DFT results

Formula, Symmetry, Theory, Hole mass (in the ab plane) [m_e], Hole mass (along c) [m_e]
Cr1 O6 U1 Y1, P-31c, r²SCAN+U, 12, 9.0